monoclinic In₂SbSe (C2/m) by r2SCAN meta-GGA -> elastic-constant Debye temperature TD 238.9 K